First-principles data

Within SG4, Ni3B2 (Imma) is found to have a DOS within ~0.2 eV of EF of 0.341 states/eV per atom.
MoCo3Si4 (R3) was studied in HSE06, where its DOS within ~0.2 eV of EF equals 0.255 states/eV per atom.
Pd4Cu3Sn2 (C2/m) was studied in r2SCAN, where its DOS within ~0.2 eV of EF equals 0.269 states/eV per atom.
Within PBEsol, Co3Fe (P6_3/mmc) is found to have a DOS within ~0.2 eV of EF of 1.178 states/eV per atom, a degree of spin polarisation around EF of -55.43 %, a largest on-site spin moment of 2.441 μ_B, an E_MCA (positive: easy axis, negative: easy plane) of -0.208 meV atom⁻¹, a magnetocrystalline anisotropy energy per unit volume (positive values favor an easy axis) of -3.148 MJ/m³ and a mL (most magnetic element) of 0.052 μ_B.